Task: estimate the r2SCAN meta-GGA result for a free-standing 0.64 nm thick (111) film of triniobium aluminide (Nb3Al) (Pm-3n) (9 atomic layers, both faces Al-terminated).
Answer: DOS at E_F 0.856 states/(eV atom)

Q: What does PBE0-D3(BJ) on r2SCAN+rVV10 geometries give for the reaction La-O + H2 → La-H + H-O of one molecule with one La-O bond in amorphous-phase La2Si2O7 (at one 2.64 Å bond picked as typical, with the attacked La bonded to 8 O, and the leaving O to 1 Si and 3 La at angles of 94°, 98° and 113° to the bond) (remark: not checked against measurements; a learned potential made the glass; the search is unsure in glasses with a metal)?
A: The energy of the molecular precursor state relative to the gas-phase molecule plus the empty glass is 0.00 eV.

Task: estimate the r2SCAN+rVV10 result for the band of the O-H stretch of weakly hydrogen-bonded OH bonded to Si (the lower in wavenumber of 2 such; one mode per cell) at the reacting site after the step O-SiMe3* + AlMe3 → O-AlMe2* + SiMe4 (earlier: SiMe3(NMe2) binds at O-H and loses NMe2 as HNMe2) on low-cristobalite SiO2(101) (single-silanol coverage: 4.9 nm⁻²) (1.6 nm² cell) (remark: such values missed their lab check in r2SCAN+rVV10; the product may have lower forms; rough for a hydrogen-bonded group).
Answer: ν_anh (Morse estimate) 3525 cm-1

Q: What does PBE0-D3(BJ)/SMD//B3LYP-D4 give for Si-Cl acid hydrolysis of Si(SiH3)3-Cl with H3O⁺ (halogen-etched Si cluster model, aqueous) (4 further explicit waters, etchant at 1 mol/L, associative path) (remark: this method missed its lab check; probably too high, as the hydronium must stay beside the bond)?
A: The relative Gibbs energy of the pre-reactive complex (25 °C, separated reactants as zero) is 31.9 kJ mol⁻¹, the G(adduct intermediate) − G(separated reactants) at 25 °C is 47.8 kJ mol⁻¹, the ΔG(TS2, Si–Cl cleavage + 2 H transfers) vs. separated reactants at 25 °C is 51.7 kJ mol⁻¹ and the relative free energy of the product complex (PC) at 25 °C, with the sum of the isolated reactants set to zero is 40.6 kJ mol⁻¹.

Q: What does HISS give for Cu on the B site in boron nitride (F-43m) (M_tot = 2 μ_B at q = 0, M_tot = 1 μ_B at q = -1, metastable state at q = 0) (remark: such values missed their lab check)?
A: The relaxation energy in charge state 0, from the equilibrium geometry of charge state -1 is 0.41 eV, the Huang-Rhys parameter for charge state 0, from the relaxed geometry of charge state -1 is 4.8, the effective phonon frequency ħΩ for charge state 0 in the 0/-1 configuration coordinate diagram is 67 meV, the relaxation energy in charge state -1, from the equilibrium geometry of charge state 0 is 0.45 eV, the Huang-Rhys parameter for charge state -1, from the relaxed geometry of charge state 0 is 5.1 and the effective phonon frequency ħΩ for charge state -1 in the 0/-1 configuration coordinate diagram is 71 meV.

Q: What does PBEsol on r2SCAN geometries give for Re diffusing interstitially in palladium silicide (Pd2Si) (P-62m) (remark: not checked against measurements)?
A: The true interstitial energy above the ground-state configuration on a host lattice site is 0.02 eV.

Task: estimate the r2SCAN meta-GGA result for an O dangling bond (backed by one Si) near the interface of SiO2 on 3C-SiC(001) (3.6 Å into the amorphous SiO2 from interface 1) (remark: one site in one model; its depth differs with its charge; the same calculation in HSE06 missed its lab check).
Answer: transition level above valence band of 3C-SiC (0/-1) 0.79 eV

Q: What does PBEsol on rescaled r2SCAN geometries give for a free-standing 1.25 nm thick (110) film of osmium monosilicide (OsSi) (Pm-3m) (6 atomic layers, 300 K, current along [001]) (remark: not checked against measurements)?
A: The ballistic conductance per unit width is 10.9 G₀/nm, the area-normalized ballistic conductance is 0.678 ×10¹⁵ S/m², the ballistic conductance per unit area normalised by its bulk value is 1.53 and the conductivity ratio σ/σ_bulk assuming equal, constant relaxation times is 0.927.